DFT (r2SCAN) predicts that TiCoSi (P-62m, no. 189) (under biaxial strain of -3% in the (10-10) plane) has a cell length c of 3.593 Å, a mass density of 6.083 g cm⁻³, an average nearest-neighbor distance ⟨d$_{NN}$⟩ of 2.357 Å, a smallest first-neighbour distance of titanium of 2.506 Å, a maximum first-shell bond length around titanium of 3.145 Å and a lattice strain perpendicular to the (10-10) planes of 2.540 %. DFT (r2SCAN) predicts that Li$_{2}$MnSnSe$_{4}$ (I-4, no. 82) (under biaxial strain of +1.5% in the (110) plane) has a cell length c of 11.69 Å, a mass density of 4.026 g cm⁻³, an average nearest-neighbor distance ⟨d$_{NN}$⟩ of 2.550 Å, a smallest first-neighbour distance of lithium of 2.551 Å, a maximum first-shell bond length around lithium of 2.619 Å and a lattice strain perpendicular to the (110) planes of -1.243 %. When unstrained Li2MnSnSe4 (orthorhombic) is measured, the density is 4.126 g/cm³ (calculated from X-ray cell).